Simulation summary

formula	theory	remark	work per unit area to separate the interface into two free surfaces [J/m2]
P-62m Pd2Si(11-21) on P42/mnm CoF2(101)	r2SCAN+rVV10	this method failed a lab check: work of separation	0.79